Computed values

Calculations on an Al_B center (site 1 of 3) in NbVMo2B4 (Amm2, No. 38) (1 out of 12) with r²SCAN yield a lattice constant a of 6.248 Å, a lattice constant b of 3.195 Å, a lattice constant c of 8.546 Å, a mean distance from the doped site to its 2 nearest neighbours of 2.108 Å and a change in volume per atom of 3.936 %.
With r²SCAN+SOC, we obtain for the (100) surface of HfPtPdCu (I-4m2) (9.9 Å film) a work function of 4.44 eV.
Calculations on the (110) face of Ag3CuAl3 (I4mm, No. 107) (thickness t = 6.3 Å) with r²SCAN yield a work function of 4.45 eV.
With HSE, we obtain for BaAu2Ga2 (I4/mmm, No. 139) (remark: doubtful: it includes the strain energy of another functional's geometry) a formation energy of -0.56 eV/atom.
With HSE, we obtain for the (11-20) face of In2AlNAs2 (P3m1, No. 156) (thickness t = 5.9 Å) (remark: doubtful: it includes the strain energy of another functional's geometry) a surface energy of 0.59 J/m2.
Calculations on the (11-20) face of La3Pd2Ag (R-3c, No. 167) (thickness t = 3.8 Å) with r²SCAN (remark: doubtful: the cell's symmetry or starting geometry may have kept it from a lower structure) yield a surface energy of 0.90 J/m2.
With SevenNet-0 (machine-learned potential), we obtain for Pd2Co2Ni2Si3 (Amm2, No. 38) an elastic Debye temperature of 369.9 K.
Calculations on Sb substituting for Te in CuZn2GaTe4 (I-42m) (1 in 16) with r²SCAN yield a lattice constant a of 6.053 Å, a lattice constant c of 12.18 Å, a mean distance from the doped site to its 4 nearest neighbours of 2.578 Å and a change in volume per atom of -0.170 %.
Calculations on Cs2KRhCl6 (Fm-3m) with GGA-PBEsol yield an elastic constant C44 of 6.04 GPa, a Poisson's ratio (Hill average) of 0.294, a longitudinal speed of sound in a polycrystal of 3.140 km/s, a transverse speed of sound in a polycrystal of 1.695 km/s and an elastic Debye temperature of 183.1 K.
With HSE, we obtain for a N_i (q = 0) center in Sc2InAl3N6 (P-3m1, No. 164) (supercell size: 48 atoms) a computed widest gap near the Fermi level of 1.506 eV, a computed gap between filled and empty levels of 0.000 eV, a net spin moment of the cell of 1 μB and a largest spin moment on one atom of 0.249 μB.
Calculations on a Zn_Mn center in LaYMn4Si4 (P4/mmm, No. 123) (1 out of 12) with HSEsol yield a density of states within about 0.4 eV of the Fermi level of 0.286 states/eV per atom, a spin polarisation near the Fermi level of -35.52 %, a net spin moment of the cell of 43.44 μB and a largest spin moment on one atom of 4.073 μB.
Calculations on ordered CaHf0.5Zr0.5Sb2 (P2/m, No. 10) with WC yield a density of states within about 0.4 eV of the Fermi level of 0.272 states/eV per atom.
With r²SCAN+SOC, we obtain for Y2ScN3 (Immm, No. 71) (remark: doubtful) an electron effective mass of 0.22 m_e.
With r²SCAN, we obtain for a Mg_Au center in KAuSe2 (P4/mbm, No. 127) (dopant: Mg, 25%) a lattice constant a of 7.808 Å, a lattice constant c of 3.688 Å, a mean distance from the doped site to its 4 nearest neighbours of 2.592 Å and a change in volume per atom of 0.460 %.
Calculations on a Ge_Si (q = 0) center (site 3 of 5) in ordered SnSi2.5Ge0.5C3 (P1, No. 1) (supercell size: 28 atoms) with HSE yield a density of states within about 0.4 eV of the Fermi level of 0.083 states/eV per atom.
With HSE12s, we obtain for the (001) face of FeAuZn (P4/nmm, No. 129) (thickness t = 9.5 Å) (remark: doubtful: it includes the strain energy of another functional's geometry) a surface energy of 0.95 J/m2.
With r²SCAN, we obtain for the (001) face of Ti5NbZn6 (Immm, No. 71) (thickness t = 17.8 Å) (remark: doubtful) a surface energy of 1.77 J/m2.
With PET-MAD-S 1.6 (machine-learned potential), we obtain for the (010) surface of Y8Zn2In (C2/m) (7.7 Å film) a surface energy of 1.02 J/m2.
Calculations on the (001) face of Ba5P4 (Cmce, No. 64) (thickness t = 12.5 Å) with HSE yield a computed band gap of 1.12 eV.
With AM05, we obtain for D022 TaAl3 (I4/mmm) a density of states within about 0.4 eV of the Fermi level of 0.194 states/eV per atom.
With GGA-PBEsol, we obtain for the (110) face of CoPt4Zn (P4/mmm, No. 123) (thickness t = 3.9 Å) a density of states within about 0.2 eV of the Fermi level of 1.081 states/eV per atom, a spin polarisation near the Fermi level of -37.53 % and a largest spin moment on one atom of 2.062 μB.
With GGA-PBEsol, we obtain for the (100) face of YAuO (P4/nmm, No. 129) (thickness t = 7.6 Å) an ionization potential of 3.93 eV.
With GGA-PBEsol, we obtain for a Ta_Y center (20-fold site) in YCuAl2 (C2/m, No. 12) (1 out of 9) a substitution energy of 2.71 eV.
Calculations on a Vac_In (q = 0) center (site 2 of 2) in YScInN3 (C2, No. 5) (supercell size: 48 atoms) with HSE yield a computed widest gap near the Fermi level of 2.683 eV and a computed gap between filled and empty levels of 0.000 eV.
With HSE, we obtain for Hg2NbF6 (P-31m) a computed band gap of 0.00 eV.
Calculations on Se substituting for P (next to 1 Al and 3 In) in In3AlP2Sb2 (Pm) (1 in 8) with GGA-PBEsol yield a substitution energy of 0.18 eV.
With TPSS, we obtain for a Vac_Ba (q = 0) center (site 2 of 2) in Ba3Ru2NiO9 (P-3m1, No. 164) (30-atom cell, μi = μi(pure element)) (remark: not the ground state; doubtful: it includes the strain energy of another functional's geometry) a formation energy of 7.57 eV.
With HSE06@PBE, we obtain for ordered GaSe0.5S0.5 (R3m, No. 160) a computed widest gap near the Fermi level of 2.080 eV and a computed gap between filled and empty levels of 2.080 eV.
With GGA-PBEsol, we obtain for VPd6Cu2 (C2/m) a density of 11.02 g/cm³, a mean distance to the nearest neighbour of 2.579 Å, a lattice constant a of 8.363 Å, a lattice constant b of 3.862 Å, a lattice constant c of 7.945 Å and a β of the conventional cell of 106.4 °.
With r²SCANh, we obtain for chalcopyrite CuBSe2 (I-42d, No. 122) a computed widest gap near the Fermi level of 2.332 eV and a computed gap between filled and empty levels of 2.332 eV.
With r²SCAN+rVV10, we obtain for the (001) face of Ba2IrO4 (I4/mmm, No. 139) (thickness t = 19.8 Å) a density of states within about 0.2 eV of the Fermi level of 0.520 states/eV per atom.
With HSEsol, we obtain for a Bi_Te center in ordered Mg0.25Zn0.75Se0.75Te0.25 (P3m1, No. 156) (1 out of 4) (remark: doubtful) a computed widest gap near the Fermi level of 0.448 eV, a net spin moment of the cell of 0.000 μB and a largest spin moment on one atom of 0.000 μB.